Simulation summary

formula	symmetry	theory	calculated bandgap [eV]
ZrSiN2	Pmmn	DFT (LDA)	0.0